First-principles data

Q: What does Stillinger-Weber (force field) give for orthorhombic ZnHgS₂ in Pna2₁, No. 33 ((001) plane strained biaxially by -1%) (remark: without LO-TO splitting)?
A: The highest optical phonon frequency at Γ is 449 cm^-1.

Q: What does PBEsol give for tetragonal HgMgSi₂P₄ in I4̄, No. 82?
A: The electron effective mass m* is 0.27 m_e.

Q: What does PBEsol give for tetragonal AuPtNb₂ in P4/mmm, No. 123?
A: The heat of formation is -0.4 eV/atom.

Q: What does OFR2 give for tetragonal ScTaO₄ (scandium orthotantalate) in I4̄m2, No. 119 (-2.25% [001] uniaxial strain)?
A: The strain energy is 2.957 meV per atom and the σ_uniaxial (tensile > 0) is -3.006 GPa.